Computed values

- Th2GeTe in R-3m, No. 166, (0001)-oriented surface: DFT (r2SCAN) work function Φ 4.23 eV